First-principles data

trisilylamine adsorbed on Ir(111), with a quarter layer of O in fcc hollows (2×2), intact molecule, surface coverage 0.98 nm^-2 by rev-vdW-DF2 (remark: at best metastable, as a reacted form is lower in r2SCAN+rVV10) → d_min(N_ads-Ir_surf) 2.39 Å
amorphous SiO2 with 4.1 OH per nm², reaction [C2H3O2]* + MoOCl4 → Cl* + [C2H3O2]MoOCl3 at a full inhibitor layer of acetic acid (bound by AcOH + OH* → C2H3O2* + H2O; 3.4 per nm²), 1.45 nm² cell, gas at 10 Pa by transition-state theory on r²SCAN+rVV10 (remark: not checked against measurements; an unconfirmed saddle; one patch of a glass that a learned potential made; the slab has a lower form; with estimated vibrations) → common logarithm of the net per-site reaction rate in s⁻¹ at 250 °C, competition from other reactions ignored -8.0, common logarithm of the net per-site reaction rate in s⁻¹ at 400 °C, competition from other reactions ignored -6.4, common logarithm of the net per-site reaction rate in s⁻¹ at 550 °C, competition from other reactions ignored -5.4
baddeleyite-type HfO₂, ruthenium incorporated on the hafnium sublattice (Ru_{Hf}), charge 0, spin 1, about C1 symmetry, nucleus: Ru with 6 O at 1.92 to 2.19 Å, part of the defect and with the most spin by PBEsol on HSE06 geometries (remark: transition-metal guests' couplings missed their lab check; the orbital term is left out, and may be large) → ¹⁰¹Ru isotropic hyperfine constant 45.7 MHz, dipolar hyperfine coupling T of ruthenium-101 (A∥ = a_iso + 2T) 18.3 MHz
gas-phase abstraction WH2Cp2 + NH2 → WHCp2 + NH3 by PW6B95-D3(BJ)//ωB97X-D3(BJ) (remark: the same calculation in ωB97M-V missed its lab check on transition metals' reaction enthalpies; strong spin-orbit coupling is left out) → ΔH of reaction at 298 K -139.0 kJ mol⁻¹
underdense amorphous InGaZnO₄ of density 4.75 g/cm³, O atom (bonded to 1 In, 1 Ga and 1 Zn; to 2 In, 1 Ga and 1 Zn without the defect; 3.52 Å from the defect) at interstitial H (charge -1; as a hydroxyl; nearest metals Ga at 2.3 Å, In at 2.6 Å, Zn at 3.0 Å, Ga at 3.1 Å and In at 3.1 Å) by r²SCAN (remark: not checked against measurements; a learned potential made the glass; metals trap two of the electrons, and in HSE06 such forms are almost never as stable as charge +1; without the cell's charged background, about 0.2 eV higher per unit of positive charge; with the core hole its sign may differ) → initial-state O 1s core-level shift (CLS) from the mean O binding energy in the defect-free film 0.01 eV, initial-state O 1s core-level binding energy shift relative to the same atom in the defect-free structure -0.78 eV
the gas-phase ion-pair formation e⁻ + CHFI → CFI⁺ + H⁻ + e⁻ by r²SCAN-D4//ωB97X-D3(BJ) (remark: not checked against measurements) → thermochemical reaction threshold ΔE(0 K) 11.88 eV
gas-phase dissociation YH(NHMe)2⁺ → YH(NHMe)⁺ + NHMe by ωB97M-V//ωB97X-D3(BJ) (remark: not checked against measurements) → ΔE_diss(0 K) 1.89 eV
h-BN in P63/mmc, interstitial H next to interstitial H, at the measured lattice, charge -1, spin 1/2, about C2h symmetry, nucleus: B with 1 H at 1.41 Å and 3 N at 1.49 to 1.50 Å, 1.41 Å from the atom with the most spin, mean of 2 alike by HSE06 (remark: this charge is never the stable one; in a test radical the isotropic part was over 25% off the all-electron value) → isotropic ¹¹B hyperfine coupling constant 49.9 MHz, ¹¹B anisotropic hyperfine constant b (A∥ = a + 2b) 17.0 MHz